{"compound": "NdTe3 (neodymium tritelluride)", "space_group": "Cmcm", "method": "HLE17", "magnetic moment [μB/atom]": 0.8}
{"compound": "(110)-oriented Ti2CrCo surface", "space_group": "P4/mmm", "system": "6.3 Å thick film", "method": "PBEsol", "magnetic moment [μB/atom]": 0.5}
{"compound": "Cs2NpBr6", "space_group": "Fm-3m", "system": "(111) surface, 12.7 Å film", "method": "HISS", "magnetic moment [μB/atom]": 0.3}
{"compound": "FeTi2Si2", "space_group": "P4/mbm", "method": "r2SCAN+rVV10", "magnetic moment [μB/atom]": 0.4}